{"formula": "Ca3AlN", "sg": "Pm-3m, no. 221", "case": "using the Ca3GaN cell parameters", "xc": "AM05", "average DOS within approximately ±0.2 eV of the Fermi level [states/eV per atom]": 0.724}
{"formula": "Be3MgSeTe3", "sg": "R3m, no. 160", "case": "uniaxial [0001] strain of -1.6%", "xc": "PET-OMat-S (machine-learned potential)", "energy difference ΔE with respect to the unstrained lattice [meV atom⁻¹]": 2.164, "uniaxial tensile stress (negative in compression) [GPa]": -1.774}
{"formula": "Ti6PdIn", "sg": "Pm-3, no. 200", "xc": "r2SCAN", "K0 [GPa]": 129}
{"formula": "IrSi2", "sg": "Pnnm, no. 58", "xc": "PBEsol", "Debye temperature from elastic constants [K]": 415.8}
{"formula": "Na2ZnGeTe4", "sg": "I-4, no. 82", "xc": "SCAN+rVV10", "cell volume per atom [Å3/atom]": 32.4}
{"formula": "Sn6SiO8", "sg": "F-43m, no. 216", "xc": "LAK", "theoretical Eg [eV]": 1.77}
{"formula": "Nb4W", "sg": "P-1, no. 2", "xc": "HSE12s", "theoretical Eg [eV]": 0.00}
{"formula": "Nb3Mo3Al2", "sg": "R32, no. 155", "xc": "PET-OMAD-S (machine-learned potential)", "cell volume per atom [Å3/atom]": 15.9}